At the r²SCAN ΔSCF level, a Hf atom (bonded to 6 O at 2.04 to 2.23 Å; 2.1 Å from the defect's centre; 3.2 Å into the monoclinic HfO2(010) from the electrode's outer plane) at an O vacancy (4.4 Å into the monoclinic HfO2(010) from the electrode's outer plane) in a stack of metal-insulator-metal stack (monoclinic HfO2(010), Mo(110) electrodes, O excess of 5.6 atoms/nm²) (remark: atoms' shifts narrowly missed their lab check; one small model of the interface; the oxide's binding energies are probably too high) shows a ΔEB(Hf 4f) relative to HfF4 vapor (solid referred to the Fermi level, vapor to the vacuum level) of -9.36 eV.

At the r²SCAN ΔSCF level, a Hf atom (bonded to 1 H at 1.99 Å and 6 O at 2.04 to 2.39 Å; bonded to the added H; 2.7 Å into the orthorhombic Hf0.5Zr0.5O2 from the electrode's outer plane that the polarization points towards) at H on O's site (1.9 Å into the orthorhombic Hf0.5Zr0.5O2 from the electrode's outer plane that the polarization points towards) in a stack of TiN(111)/orthorhombic Hf0.5Zr0.5O2/TiN(111) stack with 5.6 additional O atoms per nm² (remark: atoms' shifts narrowly missed their lab check; one small model of the interface; the oxide has a head-to-head domain wall; a final state screened by an electron from the metal, up to 1 eV under the poorly screened one; the oxide's binding energies are probably too high) shows a ΔEB(Hf 4f) relative to HfF4 vapor (solid referred to the Fermi level, vapor to the vacuum level) of -9.24 eV.